Computed values

* Mn<sub>3</sub>ZnS<sub>2</sub>Te<sub>2</sub> (Pm, no. 6), strained +2.4% in shear between [001] and [010]: hybrid DFT (HSE06) computed band gap 2.15 eV
* SnGe4 (C2/m): DFT (LDA) computed band gap 0.00 eV
* Cd<sub>3</sub>S<sub>2</sub>Se (Immm, no. 71), under an applied pressure of 0.5 GPa: hybrid DFT (HSE06) computed band gap 0.70 eV
* YTiSi (P4/nmm, no. 129): DFT (PBEsol) computed band gap 0.00 eV